Calculated properties

Q: What does r²SCAN-D4//ωB97X-D3(BJ) give for the gas-phase dissociative ionization e⁻ + SiMe2(nBu) → SiMe2⁺ + nBu + 2 e⁻ (remark: not checked against measurements)?
A: The reaction threshold energy from thermochemistry at 0 K is 10.11 eV.

Task: estimate the r²SCAN-D4//ωB97X-D3(BJ) result for the gas-phase dissociative ionization e⁻ + SiH2F(NsBu2) → SiH2(NsBu2)⁺ + F + 2 e⁻ (remark: not checked against measurements).
Answer: reaction threshold energy from thermochemistry at 0 K 12.53 eV

Q: What does B2GP-PLYP-D3(BJ)//ωB97X-D3(BJ) give for the gas-phase dissociative ionization e⁻ + Ru(allyl)I(CO)3 → Ru(allyl)I(CO)2 + CO⁺ + 2 e⁻ (remark: not checked against measurements)?
A: The reaction threshold energy from thermochemistry at 0 K is 15.59 eV.

Q: What does PBE0-D3(BJ)//ωB97X-D3(BJ) give for the gas-phase dissociative ionization e⁻ + As(tBu) → As⁺ + tBu + 2 e⁻ (remark: not checked against measurements; an atom's spin-orbit lowering may be too small)?
A: The reaction threshold energy from thermochemistry at 0 K is 11.85 eV.

Q: What does PBE0-D3(BJ)//ωB97X-D3(BJ) give for Cl⁻ production by DEA to gas-phase WCl5 with WCl4 as the neutral fragment (remark: not checked against measurements)?
A: The reaction threshold energy from thermochemistry at 0 K is -0.74 eV.

Task: estimate the r²SCAN-D4//ωB97X-D3(BJ) result for dissociative electron attachment to gas-phase GeHBr yielding GeH⁻ + Br (remark: not checked against measurements).
Answer: reaction threshold energy from thermochemistry at 0 K 2.19 eV

Q: What does PBE0-D3(BJ)//ωB97X-D3(BJ) give for the gas-phase dissociative electron attachment e⁻ + MoMe(CO)2 → Mo(CO)2⁻ + CH3 (remark: not checked against measurements)?
A: The reaction threshold energy from thermochemistry at 0 K is 1.25 eV.

Task: estimate the PBE0-D3(BJ)//ωB97X-D3(BJ) result for the gas-phase dissociative ionization e⁻ + SnH3(NHtBu) → SnH3⁺ + NHtBu + 2 e⁻ (remark: not checked against measurements).
Answer: reaction threshold energy from thermochemistry at 0 K 10.38 eV

Task: estimate the ωB97M-V//ωB97X-D3(BJ) result for dissociative ionization of gas-phase SnO2 by electron impact to give SnO⁺ + O + 2e⁻ (remark: not checked against measurements; unsure, as CCSD(T) disagrees).
Answer: reaction threshold energy from thermochemistry at 0 K 11.72 eV

Q: What does r²SCAN-D4//ωB97X-D3(BJ) give for the gas-phase dissociative electron attachment e⁻ + PdCl2(PMe3) → PdCl(PMe3) + Cl⁻ (remark: not checked against measurements)?
A: The reaction threshold energy from thermochemistry at 0 K is -0.03 eV.

Q: What does CCSD(T)//ωB97X-D3(BJ) give for dissociative electron attachment to gas-phase IrHF3 yielding IrHF2⁻ + F (remark: not checked against measurements)?
A: The reaction threshold energy from thermochemistry at 0 K is 0.29 eV.

Task: estimate the CCSD(T)//ωB97X-D3(BJ) result for the gas-phase dissociative electron attachment e⁻ + Cu(NEtMe) → Cu + NEtMe⁻ (remark: not checked against measurements).
Answer: reaction threshold energy from thermochemistry at 0 K 1.54 eV